gaseous CoCl2(SMe2), name: dichloro(dimethyl sulfide)cobalt | ωB97M-V without VV10//ωB97X-D3(BJ) (remark: not checked against measurements) | average static electronic dipole polarizability 15.2 Å³
gaseous IrF(NH2), name: amidofluoroiridium | ωB97M-V without VV10//ωB97X-D3(BJ) (remark: not checked against measurements; a ground state's spin is unsure) | average static electronic dipole polarizability 7.48 Å³
gaseous Si(OSiH3), name: (siloxo)silicon | ωB97M-V without VV10//ωB97X-D3(BJ) (remark: not checked against measurements) | average static electronic dipole polarizability 10.0 Å³
gaseous GaMe2(OH), name: hydroxodimethylgallium | ωB97M-V without VV10//ωB97X-D3(BJ) (remark: not checked against measurements) | average static electronic dipole polarizability 8.72 Å³
gaseous Bi(OtBu)3, name: tris(tert-butoxo)bismuth | ωB97M-V without VV10//ωB97X-D3(BJ) (remark: not checked against measurements) | average static electronic dipole polarizability 30.4 Å³
gaseous NEt2, name: diethylaminyl radical | ωB97M-V without VV10//ωB97X-D3(BJ) (remark: not checked against measurements) | average static electronic dipole polarizability 9.40 Å³
gaseous BrF5, name: bromine pentafluoride | ωB97M-V without VV10//ωB97X-D3(BJ) (remark: not checked against measurements) | average static electronic dipole polarizability 5.83 Å³
gaseous GeMe2Br, name: bromodimethylgermanium | ωB97M-V without VV10//ωB97X-D3(BJ) (remark: not checked against measurements) | average static electronic dipole polarizability 12.4 Å³
gaseous IrCp(CO)(NMe3), name: carbonyl(cyclopentadienyl)(trimethylamine)iridium | ωB97M-V without VV10//ωB97X-D3(BJ) (remark: not checked against measurements) | average static electronic dipole polarizability 22.3 Å³
gaseous [CuBr]2, name: copper monobromide dimer | ωB97M-V without VV10//ωB97X-D3(BJ) (remark: not checked against measurements) | average static electronic dipole polarizability 12.4 Å³
gaseous ScCp3, name: tris(cyclopentadienyl)scandium | ωB97M-V without VV10//ωB97X-D3(BJ) (remark: not checked against measurements) | average static electronic dipole polarizability 27.8 Å³
gaseous Sc(SH), name: (sulfanyl)scandium | ωB97M-V without VV10//ωB97X-D3(BJ) (remark: not checked against measurements; a ground state's spin is unsure; spin-contaminated) | average static electronic dipole polarizability 17.6 Å³